Calculations on gaseous TiCpCl⁻ (quartet, anion of: chloro(cyclopentadienyl)titanium) with ωB97X-D3(BJ) (remark: a ground state's spin is unsure) yield a Ti Hirshfeld charge of -0.04 e, a q_Hirshfeld(Cp) of -0.53 e, a Cl Hirshfeld charge of -0.43 e, a Hirshfeld spin population on the Ti atom of 2.47, a Hirshfeld ρ_spin(Cp) of 0.48 and a Hirshfeld spin population on the Cl atom of 0.04.
Calculations on gaseous Ti(MeCp)Br3⁺ (doublet, cation of: tribromo(methylcyclopentadienyl)titanium) with ωB97X-D3(BJ) yield a Ti Hirshfeld charge of 0.30 e, a Hirshfeld charge q(MeCp) of 0.70 e, a lowest Hirshfeld partial charge on any Br atom of -0.02 e, a most positive Hirshfeld charge on a single Br atom of 0.05 e, a Hirshfeld spin population on the Ti atom of 0.04 and a Hirshfeld-partitioned spin population of the methylcyclopentadienide ligand of 0.71.
Calculations on gaseous Ti(OEt)2⁺ (doublet, cation of: diethoxotitanium) with ωB97X-D3(BJ) yield a Ti Hirshfeld charge of 1.02 e, a Hirshfeld charge on each ethoxo ligand of -0.01 e, a Hirshfeld spin population on the Ti atom of 1.01 and a Hirshfeld spin population on each ethoxo ligand of -0.01.
Calculations on gaseous TiF4(NH3)⁻ (doublet, anion of: amminetetrafluorotitanium) with ωB97X-D3(BJ) yield a Ti Hirshfeld charge of 0.36 e, a lowest Hirshfeld partial charge on any F atom of -0.39 e, a most positive Hirshfeld charge on a single F atom of -0.37 e, a Hirshfeld fragment charge of the coordinated ammonia molecule of 0.15 e, a Hirshfeld spin population on the Ti atom of 0.90 and a least positive Hirshfeld spin population of any fluorine atom of 0.01.
With ωB97X-D3(BJ), we obtain for gaseous TiCl3 (name: titanium trichloride) a Ti Hirshfeld charge of 0.49 e, a Hirshfeld partial charge on each chlorine atom of -0.16 e, a Hirshfeld spin population on the Ti atom of 1.00 and a Hirshfeld spin density on each chlorine atom of 0.00.
With ωB97X-D3(BJ), we obtain for gaseous TiCp(OH)⁺ (doublet, cation of: (cyclopentadienyl)(hydroxo)titanium) a Ti Hirshfeld charge of 0.80 e, a q_Hirshfeld(Cp) of 0.31 e, a total Hirshfeld charge on the hydroxido ligand of -0.11 e, a Hirshfeld spin population on the Ti atom of 0.97, a Hirshfeld ρ_spin(Cp) of 0.04 and a Hirshfeld spin population of the OH ligand of -0.01.